With HISS+SOC, we obtain for Cr10WRe (P-1) a calculated band gap Eg of 0.00 eV.

Calculations on a (010)-oriented TiSi2C3 surface (Imm2) (9.6 Å film) with HSE03 yield a calculated band gap Eg of 0.78 eV.